Computed values

1. alpha-Al2O3 (space group R-3c), Mg on Al's site next to Zr on Al's site, in its lowest form at each charge: HSE06 (remark: not checked against measurements) relaxation volume of the defect with charge 0 14.4 Å^3, slope of the defect formation energy versus biaxial strain in the (001) plane (tensile positive) for charge state 0 -393 meV/%, rate of change of the formation energy with uniaxial-stress tensile strain along [100], q = 0, lowest value over orientations -148 meV/%, strain sensitivity of the defect formation energy under [100] uniaxial tensile stress, signed maximum over orientations (q = 0) -128 meV/%